Computed values

Crystal; System; Functional; Remark; Defect-induced Se 3d BE shift in the initial-state approximation (one atom, 3.7 Å from the defect center) [eV]; Defect-induced O 1s BE shift in the initial-state approximation (one atom, 4.1 Å from the defect center) [eV]; Defect-induced O 1s BE shift in the initial-state approximation (one atom, 4.2 Å from the defect center) [eV]; Defect-induced W 4f BE shift in the initial-state approximation (one atom, 4.5 Å from the defect center) [eV]; Defect-induced Hf 4f BE shift in the initial-state approximation (one atom, 4.7 Å from the defect center) [eV]; Defect-induced O 1s BE shift in the initial-state approximation (one atom, 5.1 Å from the defect center) [eV]
a-HfO2 on monolayer WSe2; "Se vacancy with added 2 F (charge -1; spin moment 1 μB; 1.3 Å into the monolayer WSe2 from the interface; nearest its centre are F at 1.0 Å, F at 1.4 Å and W at 2.8 Å) in a stack"; PBEsol on HSE06+D3(BJ) geometries; "atoms' shifts narrowly missed their lab check; one small model of the interface"; -0.16; -0.29; -0.33; -0.07; -0.14; -0.70